Simulation summary

At the ωB97M(2) with measured sublimation enthalpies level, the reaction Ru(EtCp)2(g) + 5/2 (CH3)3CNH2(g) → Ru(s) + 43/4 C2H4(g) + 5/2 HCN(g) (remark: the same calculation in ωB97M-V missed its lab check) shows a reaction enthalpy at 298 K of 12.27 eV. According to CCSD(T) with measured sublimation enthalpies, the reaction AlH3(N(CH3)3)(g) + MoO2Br2(g) → Mo(s) + 1/2 AlBr3(g) + 1/2 AlBr(g) + HCN(g) + 2 CO(g) + 11/2 H2(g) has a reaction enthalpy at 298 K of 2.61 eV.